Computed values

CdAlSbPo in R3m, #160 by r2SCAN+rVV10 -> E_f -0.23 eV atom⁻¹
Hf3TiSb2 in Immm, #71 by r²SCAN -> E_f -0.55 eV atom⁻¹
In6SnBi4 in P-6m2, #187 by r2SCAN+rVV10 -> E_f 0.11 eV atom⁻¹
Fe2Rh9Ir in P4/mmm, #123 by r²SCAN -> E_f -0.07 eV atom⁻¹